Computed values

- monoclinic As4 Mo1 V1(010) slab (space group Cm, monoclinic), 8.2 Å thin film: r2SCAN+SOC density of electronic states g(E) within roughly 0.2 eV on either side of the Fermi level 0.349 states/eV per atom
- tetragonal Ba2 Cr1 F1 O3 (space group P4/nmm, tetragonal): HSE average volume per atom 15.5 Å3/atom
- tetragonal Mo1 Ta2 (space group I4/mmm, tetragonal), neutral molybdenum vacancy, simulation box of 27 atoms: GGA-PBEsol density of electronic states g(E) within roughly 0.4 eV on either side of the Fermi level 0.905 states/eV per atom
- rhombohedral As2 Au1 Cs3 K2(11-20) slab (space group R-3m, rhombohedral), 8.9 Å thin film: GGA-PBEsol CBM depth below vacuum 2.15 eV
- tetragonal Ag3 Cu1 (space group P4/nmm, tetragonal), gold-for-silver substitution (site 3 of 3), 1 out of 24: GGA-PBEsol substitution energy E_sub -0.28 eV
- rhombohedral Ge2 Mn1 Se4 (space group R-3m, rhombohedral): HSE largest local spin magnetic moment μ_spin 4.211 Bohr magnetons
- tetragonal ordered Ta₀.₆₂₅Nb₀.₃₇₅(110) slab (space group P4/mmm, tetragonal), 9.3 Å thin film: r²SCAN surface energy γ 2.40 J/m2
- trigonal Ag3 C6 K2 N6 Na1 (space group P-31m, trigonal), neutral nitrogen vacancy, simulation box of 36 atoms: r2SCAN+rVV10 (remark: doubtful: differences from other cells or methods may come from unequal k-meshes, smearings or other settings) largest local spin magnetic moment μ_spin 1.666 Bohr magnetons
- A15 V3Pt (space group Pm-3n), Ga substituting for Pt, 1 in 8: r²SCAN density of electronic states g(E) within roughly 0.4 eV on either side of the Fermi level 1.052 states/eV per atom
- orthorhombic Cl1 Er1 S1 (space group Pmmn, orthorhombic): TM total magnetic moment per atom 1.00 Bohr magnetons per atom
- cubic Co1 Ga1 Ru1 Zr1 (space group F-43m, cubic), neutral gallium vacancy, 32-atom cell, μi = μi(pure element): r²SCAN defect formation enthalpy ΔHf 4.51 eV
- ScAl2N3 (space group P-6m2), Co substituting for Al (site 1 of 3), 1 in 12: r²SCAN total magnetic moment per cell 2 Bohr magnetons, largest local spin magnetic moment μ_spin 1.666 Bohr magnetons